Calculated properties

EAM (force field) predicts that Fe2PtNi9 (space group P4/mmm) (+4.5% biaxial strain in the (100) plane, other dimensions held) has an elastic strain energy of 45.01 meV atom⁻¹ and a mean in-plane stress (negative in compression) of 12.48 GPa.